Computed values

[r²SCAN with spin–orbit coupling] Mn2Ba2OSe2F2 (I4/mmm, no. 139): Mn orbital moment for magnetization along the c axis = 0.004 Bohr magnetons, manganese orbital moment m_orb for S ∥ a = 0.008 Bohr magnetons
[r²SCAN with spin–orbit coupling] CrSeI (Cmcm, no. 63): selenium orbital moment m_orb for S ∥ a = 0.007 Bohr magnetons, iodine orbital moment m_orb for S ∥ a = 0.013 Bohr magnetons, m_orb(I) for M ∥ b = 0.011 Bohr magnetons
[r²SCAN with spin–orbit coupling] CrCo3 (Pmmn): Cr orbital moment for magnetization along the c axis = 0.000 Bohr magnetons, chromium orbital moment m_orb for S ∥ a = -0.004 Bohr magnetons
[r²SCAN with spin–orbit coupling] Cu3MnLa2Ge4 (P-4m2, no. 115): La orbital moment for magnetization along the c axis = -0.002 Bohr magnetons, Mn orbital moment for magnetization along the c axis = 0.008 Bohr magnetons, lanthanum orbital moment m_orb for S ∥ a = -0.002 Bohr magnetons, manganese orbital moment m_orb for S ∥ a = 0.007 Bohr magnetons
[r²SCAN with spin–orbit coupling] Ir9Ru2Fe (P4/mmm, no. 123): Ru orbital moment for magnetization along the c axis = 0.007 Bohr magnetons
[r²SCAN with spin–orbit coupling] InRh2CoB (P4/mmm, no. 123): Co orbital moment for magnetization along the c axis = 0.090 Bohr magnetons, Rh orbital moment for magnetization along the c axis = 0.002 Bohr magnetons, cobalt orbital moment m_orb for S ∥ a = 0.036 Bohr magnetons
[r²SCAN with spin–orbit coupling] MnCsHP3O10 (C2, no. 5): μ_orb of Mn (spins ∥ [1 0 0.16]) = -0.005 Bohr magnetons
[r²SCAN with spin–orbit coupling] Pt2Rh (I4/mmm, no. 139): Rh orbital moment for magnetization along the c axis = 0.053 Bohr magnetons, Pt orbital moment for magnetization along the c axis = 0.078 Bohr magnetons, rhodium orbital moment m_orb for S ∥ a = 0.042 Bohr magnetons, platinum orbital moment m_orb for S ∥ a = 0.077 Bohr magnetons
[r²SCAN with spin–orbit coupling] FeV4Ti (C2/m, no. 12): m_orb(Ti) for M ∥ b = -0.001 Bohr magnetons, m_orb(Fe) for M ∥ b = 0.035 Bohr magnetons, m_orb(Ti) for M ∥ [101] = -0.002 Bohr magnetons, m_orb(Fe) for M ∥ [101] = 0.035 Bohr magnetons
[r²SCAN with spin–orbit coupling] IrCo2Nb2 (P4/mbm, no. 127): Co orbital moment for magnetization along the c axis = 0.043 Bohr magnetons
[r²SCAN with spin–orbit coupling] Zr2FeRu (P4/mmm): Fe orbital moment for magnetization along the c axis = 0.025 Bohr magnetons, iron orbital moment m_orb for S ∥ a = 0.027 Bohr magnetons
[r²SCAN with spin–orbit coupling] La3Mn2N5 (Immm): μ_orb of Mn (spins ∥ [1 0.02 0]) = -0.007 Bohr magnetons, Mn orbital moment for magnetization along the c axis = 0.002 Bohr magnetons
[r²SCAN with spin–orbit coupling] Pt2IrFe5 (I4/mmm, no. 139): Ir orbital moment for magnetization along the c axis = 0.095 Bohr magnetons, Pt orbital moment for magnetization along the c axis = 0.122 Bohr magnetons, iridium orbital moment m_orb for S ∥ a = 0.113 Bohr magnetons, platinum orbital moment m_orb for S ∥ a = 0.103 Bohr magnetons
[r²SCAN with spin–orbit coupling] Pt2PdRh (P4/mmm, no. 123): Rh orbital moment for magnetization along the c axis = 0.056 Bohr magnetons, Pd orbital moment for magnetization along the c axis = 0.029 Bohr magnetons, Pt orbital moment for magnetization along the c axis = 0.085 Bohr magnetons, m_orb(Rh) for M ∥ [110] = 0.040 Bohr magnetons, m_orb(Pd) for M ∥ [110] = 0.003 Bohr magnetons, m_orb(Pt) for M ∥ [110] = 0.101 Bohr magnetons
[r²SCAN with spin–orbit coupling] C14 Ru2Lu: Lu orbital moment for magnetization along the c axis = -0.003 Bohr magnetons, lutetium orbital moment m_orb for S ∥ a = -0.001 Bohr magnetons
[r²SCAN with spin–orbit coupling] GaCoY (Pnma, no. 62): yttrium orbital moment m_orb for S ∥ a = -0.006 Bohr magnetons
[r²SCAN with spin–orbit coupling] Rh2MnMg (P4/mmm, no. 123): Mn orbital moment for magnetization along the c axis = 0.022 Bohr magnetons, Rh orbital moment for magnetization along the c axis = 0.002 Bohr magnetons, m_orb(Mn) for M ∥ b = 0.020 Bohr magnetons, m_orb(Rh) for M ∥ b = -0.004 Bohr magnetons
[r²SCAN with spin–orbit coupling] RhMn5Ti6 (Immm, no. 71): rhodium orbital moment m_orb for S ∥ a = 0.013 Bohr magnetons
[r²SCAN with spin–orbit coupling] PtPdNiFe (I-4m2, no. 119): palladium orbital moment m_orb for S ∥ a = 0.017 Bohr magnetons, platinum orbital moment m_orb for S ∥ a = 0.113 Bohr magnetons
[r²SCAN with spin–orbit coupling] CrNa2H2F8 (C2/m, no. 12): m_orb(Cr) for M ∥ [304] = -0.041 Bohr magnetons
[r²SCAN with spin–orbit coupling] Sc2MnGa3 (P63/mmc): Mn orbital moment for magnetization along the c axis = 0.010 Bohr magnetons, scandium orbital moment m_orb for S ∥ a = -0.007 Bohr magnetons, manganese orbital moment m_orb for S ∥ a = 0.012 Bohr magnetons
[r²SCAN with spin–orbit coupling] Ti5Co (P63/mmc): Co orbital moment for magnetization along the c axis = 0.025 Bohr magnetons, cobalt orbital moment m_orb for S ∥ a = 0.015 Bohr magnetons
[r²SCAN with spin–orbit coupling] C12H12Br6N6Re (P-1, no. 2): μ_orb of Re (spins ∥ [1 −0.41 −0.11]) = -0.054 Bohr magnetons, μ_orb of Re (spins ∥ [0.48 1 −0.86]) = -0.064 Bohr magnetons
[r²SCAN with spin–orbit coupling] Mn2YBaS5 (P4/mmm, no. 123): Mn orbital moment for magnetization along the c axis = 0.000 Bohr magnetons, manganese orbital moment m_orb for S ∥ a = 0.007 Bohr magnetons